Calculations on RuO4 on the (10-15) surface of ruthenium precovered with 8.9 CO species per nm² (1.35 nm² surface supercell) with rev-vdW-DF2 (remark: this method missed its lab check on clean surfaces; the layer rearranges into a higher form than its reference, and a lower one may exist; it may split as it lands; the search may have missed a lower arrangement of the layer) yield a change in adsorption energy from the clean surface (positive if weaker) of 2.48 eV.

Calculations on Si on Sb's site next to Te on Sb's site in zinc-blende GaSb (F-43m) (in its lowest form at each charge) with DD-r2SCAN (remark: not checked against measurements) yield a lowest principal value of the elastic dipole (positive if it expands the crystal) (charge 0) of -4.0 eV, a middle principal value of the elastic dipole (positive if it expands the crystal) (charge 0) of -4.0 eV and a highest principal value of the elastic dipole (positive if it expands the crystal) (charge 0) of -3.7 eV.

Calculations on a pair made of Ge at the Y position and Ge at the Y position in bixbyite Y2O3 (charge +1, spin 1/2, on the Y site with 6 O at a mean 2.28 Å and the Y site with 6 O at a mean 2.28 Å, about C1 symmetry, nucleus: Ge with 4 O at 1.77 to 1.81 Å, part of the defect, 3.89 Å from the atom with the most spin) with r2SCAN on HSE06 geometries (remark: this charge is never the stable one; the isotropic part lacks core polarization) yield an isotropic ⁷³Ge hyperfine coupling a of -1.13 MHz and an axial ⁷³Ge hyperfine coupling b (A∥ = a + 2b) of -0.08 MHz.

With DFT (PBEsol), we obtain for a 5-atom Sb cluster on the bare RuO2(110) surface (most stable isomer not lying flat on the surface) (remark: the slab's magnetism may be an artefact) a shortest Sb-Sb distance within the cluster of 2.74 Å, a shortest distance to a surface O atom of 2.04 Å, a net Bader charge on the cluster of 2.46 e, a net Hirshfeld spin moment on the cluster of 0.0 μB and an adhesion energy against the free cluster frozen in this shape (positive if bound) of 8.46 eV.

With rev-vdW-DF2//r2SCAN+rVV10, we obtain for the etch step *TaCl + *Cl → TaCl2(g) (the Ta is an adatom, and takes Cl from the terrace) on Ta(110) whose terrace holds 0.8 Cl atoms per nm² (surface unit cell of 1.23 nm²) (remark: not checked against measurements; a higher saddle may lie on the way; its electronic state is in doubt; the open-shell product is less sure) an overall barrier (largest rise from any state to a later one, desorption included) of 5.79 eV.

With rev-vdW-DF2, we obtain for a two-layer ZrSSe on HfSe2 heterostructure in the AbC BaC stacking, with Se-Zr-S sequence from the bottom in the top layer (site order bottom to top, uppercase = anion, coherently strained layers) (remark: not checked against measurements) a valence band maximum relative to the vacuum above of -5.714 eV and a conduction band minimum relative to the vacuum above of -5.332 eV.

With rev-vdW-DF2 on r2SCAN+rVV10 geometries, we obtain for one triplet O2 molecule in non-crystalline MgSiO3 (at one cell's bottleneck, in a ring of 2 Mg, 4 Si and 6 O atoms, centred 2 Å from the nearest atom of the undisturbed glass, closest contact O to O 2.31 Å) (remark: not checked against measurements; a learned potential made the glass; bonds of the glass change; the search can miss sites where the gas takes an electron or reacts; a lower path may be missing) a barrier to permeation (highest point of the easiest path through the glass, relative to the free gas) of 2.61 eV and a barrier to diffusion (highest point of the easiest path through the glass, relative to the lowest site) of 2.31 eV.

With HISS, we obtain for an O dangling bond (backed by one Si) with added OH near the interface of SiO2 on Si(001) (model 2) (within non-crystalline SiO2, 3.8 Å from interface no. 2) (remark: one site in one model; shallow levels aren't counted; a lower structure may be missing) a stable charge across the gap of Si of 0.00 e.

Calculations on a pair made of W at the Hf position and a vacancy on the O sublattice in monoclinic HfO2 (P21/c) (charge -1, spin 3/2, on the O site with 3 Hf at a mean 2.08 Å, about C1 symmetry, nucleus: O with 3 Hf at 2.08 to 2.14 Å, 2.82 Å from the atom with the most spin) with hybrid DFT (HSE06) yield an isotropic ¹⁷O hyperfine coupling a of -5.72 MHz, an axial ¹⁷O hyperfine coupling b (A∥ = a + 2b) of -1.00 MHz, a quadrupole coupling eQVzz/h of ¹⁷O of 1.70 MHz, a field-gradient asymmetry η of 0.40, a net spin on the atom (in its Voronoi cell) of 0.029 electrons and a net s spin on the atom (in its PAW sphere) of 0.002 electrons.

Calculations on Bi migration by the vacancy mechanism in TiN (Fm-3m) (on N's site, paired with a vacancy of N) with RPBE on r2SCAN geometries (remark: not checked against measurements; activation energies built on it missed their lab check) yield a migration barrier (in all three dimensions) of 2.61 eV and a top of the highest hop in which the guest moves (above the lowest guest-vacancy pair) of 1.85 eV.

Calculations on Bi at the Si position in α-quartz SiO2 (P3221) (charge 0, spin 1/2, about C1 symmetry, nucleus: O with 2 Si at 1.59 to 1.60 Å, 2.54 Å from the atom with the most spin) with PBEsol on HSE06 geometries yield an isotropic ¹⁷O hyperfine coupling a of -9.25 MHz, an axial ¹⁷O hyperfine coupling b (A∥ = a + 2b) of -2.97 MHz, a quadrupole coupling eQVzz/h of ¹⁷O of -4.86 MHz and a net spin on the atom (in its Voronoi cell) of 0.018 electrons.

Calculations on the elementary step AlH3I* → AlH3* + I* on the Al/Cu-terminated θ-CuAl2(101) surface with harmonic transition-state theory on RPBE//rev-vdW-DF2 yield a log10 of the forward rate constant in s⁻¹ (200 °C) of 10.1, a log10 of the forward rate constant in s⁻¹ (300 °C) of 10.5, a log10 of the forward rate constant in s⁻¹ (400 °C) of 10.7 and a log10 of the backward rate constant in s⁻¹ (300 °C, per site at unit coverages) of 8.1.